First-principles data

Formula & Symmetry & Method & Transverse elastic wave velocity in the polycrystal [km/s] & Debye temperature Θ$_D$ from the average sound velocity [K] \\
\hline
Mn$_2$Sn$_3$Pb & Fmm2 & MACE-MPA-0 (machine-learned potential) & 1.824 & 216.5 \\
MgPbS2 & C2/m & DFT (PBEsol) & 2.492 & 296.6 \\
LaVNiP$_2$ & I$\bar{4}$m2 & DFT (PBEsol) & 2.884 & 375.8 \\
ordered AlSb$_{0.25}$P$_{0.75}$ & P$\bar{4}$3m & HSE06 hybrid DFT & 3.901 & 457.6 \\
In$_3$Bi$_3$Te$_2$Se$_4$ & P1 & GAM & 0.875 & 88.04 \\
Li$_5$CuO$_4$ & P$\bar{1}$ & DFT (PBEsol) & 3.742 & 600.5 \\
Mg$_4$BC & P3m1 & DFT (PBEsol) & 4.411 & 594.7 \\
ordered Hf$_{0.5}$Ti$_{1.5}$Ni$_2$GaBi & C2 & SevenNet-l3i5 (machine-learned potential) & 1.790 & 230.7 \\
Ta$_2$Mo$_4$BC$_3$ & Amm2 & DFT (PBEsol) & 2.698 & 403.5 \\
Y3LuAs2SbBi & Pm & PET-OMat-S (machine-learned potential) & 2.299 & 252.8 \\
Zn$_3$TeSe$_2$ & I2$_1$2$_1$2$_1$ & SevenNet-l3i5 (machine-learned potential) & 2.027 & 237.0 \\
AlGaGe2O7 & Cc & SevenNet-l3i5 (machine-learned potential) & 3.507 & 504.3 \\
ordered YIn$_{0.25}$Ga$_{0.75}$Al$_2$ & I4/mmm & MACE-MPA-0 (machine-learned potential) & 3.221 & 391.0 \\
ordered Pb$_2$SnMgTe$_{1.5}$S$_{2.5}$ & P1 & PET-OMAD-S (machine-learned potential) & 1.588 & 175.6 \\
Mg$_3$RuPd$_2$InGe$_2$ & Amm2 & HSE06 hybrid DFT & 2.305 & 300.8 \\
ordered Sn$_{0.25}$Ge$_{0.25}$Si$_{0.5}$O$_2$ & P1 & MACE-MPA-0+D3(BJ) (machine-learned potential) & 2.133 & 277.7 \\
Gd$_3$YSc$_4$O$_{12}$ & Pm & SevenNet-l3i5+D3(BJ) (machine-learned potential) & 3.487 & 500.2 \\
BiIn3S6 & P21/m & DFT (PBEsol) & 1.878 & 218.2 \\
ordered PdNiSn$_{0.75}$Ge$_{0.25}$ & Cm & MACE-MPA-0 (machine-learned potential) & 1.770 & 238.4 \\
TaNiPdAu & F222 & HSE06 hybrid DFT & 1.923 & 263.5 \\
ordered Mg$_{0.5}$Hg$_{0.5}$S & Cm & DFT (PBEsol) & 1.822 & 212.5 \\
Zr3TaW8 & P3m1 & PET-OMat-S (machine-learned potential) & 2.246 & 284.4 \\
Cu$_3$AlGa$_2$Te$_6$ & P31m & r2SCAN meta-GGA & 1.936 & 213.7 \\
CaMg$_3$Nb$_2$N$_6$ & P1 & r2SCAN meta-GGA & 3.969 & 560.8 \\